r2SCAN+rVV10 run on MoPI in P6₃mc, no. 186, sheet, 1-layer slab finished: mean NN distance = 2.558 Å, out-of-plane distance between the outermost atoms = 3.412 Å, a = 3.451 Å
r²SCAN run on rutile SnO₂(100) surface in P4₂/mnm, no. 136, 4.8 Å thick finished: mean NN distance = 2.010 Å, film thickness (nucleus to nucleus) = 4.441 Å, min. internuclear distance = 2.003 Å
GGA-PBE run on Al₅Ni₂(11-20) surface in R-3m, no. 166, 7.1 Å thick finished: mean NN distance = 2.462 Å, film thickness (nucleus to nucleus) = 5.770 Å, min. internuclear distance = 2.341 Å
PBE+D3(BJ) run on ordered Hf₀.₅Zr₀.₅S₂ in C2/m, no. 12, sheet, 1-layer slab finished: mean NN distance = 2.546 Å, out-of-plane distance between the outermost atoms = 2.932 Å, a = 3.632 Å, b = 12.56 Å
GGA-PBE run on Zr₂HfN₃(001) surface in Immm, no. 71, 9.7 Å thick finished: mean NN distance = 2.208 Å, film thickness (nucleus to nucleus) = 7.883 Å, min. internuclear distance = 2.157 Å
rev-vdW-DF2 run on r-BN in R3m, sheet, 3 layers finished: mean NN distance = 1.449 Å, out-of-plane distance between the outermost atoms = 6.548 Å, mean layer spacing = 3.273 Å
GGA-PBEsol run on ordered ZnS₀.₅Se₀.₅(11-20) surface in P3m1, no. 156, 7.8 Å thick finished: mean NN distance = 2.301 Å, film thickness (nucleus to nucleus) = 6.379 Å, min. internuclear distance = 2.239 Å
GGA-PBEsol run on orthorhombic-I HfO2 in Pbca, (001) surface, 10.1 Å film finished: mean NN distance = 2.029 Å, film thickness (nucleus to nucleus) = 9.266 Å, min. internuclear distance = 1.942 Å
GGA-PBEsol run on cubic SrF2 in Fm-3m, (311) surface, 13.9 Å film finished: mean NN distance = 2.395 Å, film thickness (nucleus to nucleus) = 12.90 Å, min. internuclear distance = 2.252 Å
PBE+D3(BJ) run on InSbSTe₂ in R3m, no. 160, sheet, 1-layer slab finished: mean NN distance = 2.846 Å, out-of-plane distance between the outermost atoms = 6.821 Å, a = 4.148 Å
GGA-PBEsol run on TiMgO₃, (0001) film, ~9 Å thick, outermost Mg replaced by Ge finished: mean NN distance = 1.901 Å, out-of-plane distance between the outermost atoms = 8.659 Å, separation between a replacement atom and the closest atom in the rest of the thin film = 1.958 Å
GGA-PBEsol run on Y, (0001) film, ~11 Å thick, outermost Y replaced by Hf finished: mean NN distance = 3.155 Å, out-of-plane distance between the outermost atoms = 7.818 Å, separation between a replacement atom and the closest atom in the rest of the thin film = 3.155 Å
GGA-PBEsol run on MoW₂Si₆(001) surface in Fmmm, no. 69, 13.6 Å thick finished: mean NN distance = 2.538 Å, film thickness (nucleus to nucleus) = 11.37 Å, min. internuclear distance = 2.493 Å
GGA-PBEsol run on NbTa₅C₆(100) surface in C2/m, no. 12, 14.2 Å thick finished: mean NN distance = 2.176 Å, film thickness (nucleus to nucleus) = 12.64 Å, min. internuclear distance = 2.085 Å
GGA-PBEsol run on WMgO₄(110) surface in I4₁/amd, no. 141, 7.1 Å thick finished: mean NN distance = 1.832 Å, film thickness (nucleus to nucleus) = 6.684 Å, min. internuclear distance = 1.793 Å
r²SCAN run on ordered In₀.₈Ga₀.₂P(11-20) surface in R3m, no. 160, 6.1 Å thick finished: mean NN distance = 2.474 Å, film thickness (nucleus to nucleus) = 4.641 Å, min. internuclear distance = 2.312 Å
GGA-PBEsol run on L12 MnNi3 in Pm-3m, (111) surface, 8.1 Å film finished: mean NN distance = 2.446 Å, film thickness (nucleus to nucleus) = 6.198 Å, min. internuclear distance = 2.440 Å
GGA-PBE run on TaAs₂(110) surface in C2/m, no. 12, 9.5 Å thick finished: mean NN distance = 2.619 Å, film thickness (nucleus to nucleus) = 8.657 Å, min. internuclear distance = 2.452 Å
GGA-PBEsol run on Fe2Mn in P-3m1, (0001) surface, 11.9 Å film (remark: not the ground state; doubtful) finished: mean NN distance = 2.371 Å, film thickness (nucleus to nucleus) = 9.796 Å, min. internuclear distance = 2.350 Å
GGA-PBE run on Co, (001) film, ~12 Å thick, outermost Co replaced by Ni finished: mean NN distance = 2.460 Å, out-of-plane distance between the outermost atoms = 10.47 Å, separation between a replacement atom and the closest atom in the rest of the thin film = 2.438 Å
GGA-PBE run on Co₂NiSiGe(11-20) surface in P-6m2, no. 187, 7.6 Å thick finished: mean NN distance = 2.317 Å, film thickness (nucleus to nucleus) = 6.230 Å, min. internuclear distance = 2.178 Å
GGA-PBEsol run on PtHfSi(001) surface in Pnma, no. 62, 18.7 Å thick finished: mean NN distance = 2.543 Å, film thickness (nucleus to nucleus) = 17.39 Å, min. internuclear distance = 2.425 Å
GGA-PBEsol run on α-MoB(110) surface, 5.5 Å thick finished: mean NN distance = 2.039 Å, film thickness (nucleus to nucleus) = 4.362 Å, min. internuclear distance = 1.805 Å
r²SCAN run on Cd₃Se₂Te(10-10) surface in P6₃mc, no. 186, 7.6 Å thick finished: mean NN distance = 2.638 Å, film thickness (nucleus to nucleus) = 5.851 Å, min. internuclear distance = 2.539 Å
GGA-PBE run on GeSi₃C₃Sn(11-20) surface in P3m1, no. 156, 6.8 Å thick finished: mean NN distance = 1.941 Å, film thickness (nucleus to nucleus) = 7.073 Å, min. internuclear distance = 1.769 Å
rev-vdW-DF2 run on SnGeSSe in Pmc2₁, no. 26, sheet, 1-layer slab finished: mean NN distance = 2.556 Å, out-of-plane distance between the outermost atoms = 2.783 Å, a = 3.938 Å, b = 4.475 Å
GGA-PBEsol run on GaInO₃(0001) surface in R-3, no. 148, 14.1 Å thick finished: mean NN distance = 1.988 Å, film thickness (nucleus to nucleus) = 12.03 Å, min. internuclear distance = 1.919 Å
DFT-LDA run on Al₅In₂(100) surface in C2/m, no. 12, 13.4 Å thick finished: mean NN distance = 2.791 Å, film thickness (nucleus to nucleus) = 12.69 Å, min. internuclear distance = 2.671 Å
r2SCAN+D3(BJ) run on SnBaF₄ in P4/nmm, no. 129, sheet, 1-layer slab finished: mean NN distance = 2.323 Å, out-of-plane distance between the outermost atoms = 8.318 Å, a = 4.313 Å
GGA-PBE run on CuPt-ordered InGaSb2 in R3m, (11-20) surface, 11.4 Å film finished: mean NN distance = 2.729 Å, film thickness (nucleus to nucleus) = 9.915 Å, min. internuclear distance = 2.674 Å
r²SCAN run on OsS₂(100) surface in Pnnm, no. 58, 9.0 Å thick finished: mean NN distance = 2.223 Å, film thickness (nucleus to nucleus) = 8.557 Å, min. internuclear distance = 2.142 Å
GGA-PBEsol run on Ni2GeSi in P21, (001) surface, 9.2 Å film finished: mean NN distance = 2.289 Å, film thickness (nucleus to nucleus) = 8.491 Å, min. internuclear distance = 2.187 Å